Computed values

hybrid DFT (HSE06) predicts that a substitutional Al impurity at the In site (Al$_{In}$) in cubic In$_2$O$_3$ (S6-symmetric In site, charge +2) (remark: rough, as an atom is too loosely held to be harmonic) has a spring constant for stretching between aluminum and the closest oxygen atom of 8.1 eV/Å², a k$_{stretch}$(Al–O) for the 2nd closest O atom to Al of 7.3 eV/Å², a k$_{stretch}$(Al–O) for the 3rd nearest O of 9.3 eV/Å², an Al–O stretching force constant for the 4th nearest O atom of 0.1 eV/Å², an Al–O stretching force constant for the 5th nearest O atom of -0.7 eV/Å² and an Al–O stretching force constant for the 6th nearest O atom of -0.4 eV/Å².